{"compound": "Co4PdNi", "space_group": "P-6m2", "method": "WC", "density of states within about 0.2 eV of the Fermi level [states/eV per atom]": 0.793, "spin polarisation near the Fermi level [%]": -59.82, "largest spin moment on one atom [μB]": 1.713}
{"compound": "ZrSn2S6", "space_group": "P-31m", "system": "2D slab, 2-layer stack", "method": "GLLB-SC", "electron effective mass [m_e]": 0.43}
{"compound": "MgTi5Ni6", "space_group": "C2/m", "system": "hafnium at the titanium position (site 2 of 3), site fraction 1/10", "method": "HSE", "density of states within about 0.4 eV of the Fermi level [states/eV per atom]": 0.553}
{"compound": "Li2PbI4", "space_group": "P-1", "method": "HSEsol", "computed band gap [eV]": 2.94}
{"compound": "perovskite YRuO3(001)", "system": "d_slab = 10.2 Å", "method": "HSE", "remark": "doubtful: a missing or small moment may come from starting with too little spin, or none", "largest spin moment on one atom [μB]": 0.716}
{"compound": "Ni2Mn3O8", "space_group": "C2/m", "system": "iron at the nickel position, site fraction 1/8", "method": "N12", "remark": "doubtful: it includes the strain energy of another functional's geometry", "substitution energy [eV]": -0.63}
{"compound": "Sr2FeNbO6", "space_group": "P21/c", "method": "SCAN+rVV10", "remark": "not the ground state", "largest spin moment on one atom [μB]": 4.137}
{"compound": "Cs3KTe2Cl8I4", "space_group": "P-4m2", "method": "SevenNet-l3i5 (machine-learned potential)", "remark": "doubtful: the cell and its end members may not have kept one structure", "energy of mixing from Cs2TeCl4I2 and K2TeCl4I2 in the I4/mmm structure [meV/atom]": 2.025}